Calculated properties

[TPSS] SrSi2 (R-3m) (remark: doubtful: it includes the strain energy of another functional's geometry): energy relative to the I41/amd structure = 15.31 meV/atom
[DFT-PBEsol] CaGe4O9 (C2, No. 5): lowest optical phonon at the zone centre (negative if imaginary) = 93.49 cm⁻¹, mean electronic relative permittivity = 3.593, long-wavelength refractive index (mean over directions) = 1.895
[PET-OMat-S (machine-learned potential)] SiGe (R-3m), +2% biaxial strain in the (11-20) plane: energy relative to the unstrained cell = 8.826 meV/atom, mean in-plane stress, positive in tension = 3.130 GPa
[DFT-HSE06] La2AsO2 (I4/mmm, No. 139): lowest optical phonon at the zone centre (negative if imaginary) = 72.68 cm⁻¹
[DFT-r2SCAN] Zn3PBrI2 (Pm): volume = 28.8 Å³/atom
[SevenNet-0 (machine-learned potential)] AlNi2In (P63/mmc): formation energy = -0.37 eV/atom
[DFT-HSE06] Cd2OS (Pnma, No. 62): computed smallest direct gap = 1.101 eV
[DFT-r2SCAN] FeAu3 (Pmmn, No. 59), at the lattice parameters of TaAu3: computed band gap = 0.00 eV
[DFT-r2SCAN] scheelite LuNbO4 (I41/a): lattice constant a = 5.134 Å, lattice constant c = 10.82 Å, density = 7.731 g/cm³, mean distance to the nearest neighbour = 1.944 Å, shortest distance from Lu to its first shell of neighbours = 2.286 Å, longest distance from Lu to its first shell of neighbours = 2.339 Å
[DFT-r2SCAN] Na3BaCa2P2Sb (Amm2, No. 38) (remark: doubtful): mean electronic relative permittivity = 7.661, long-wavelength refractive index (mean over directions) = 2.768
[MS2] SrIrZn (P-6m2, No. 187): volume = 22.6 Å³/atom
[vdW-DF2] Sr5CaSn2O2 (I4/mmm, No. 139): formation energy = -1.68 eV/atom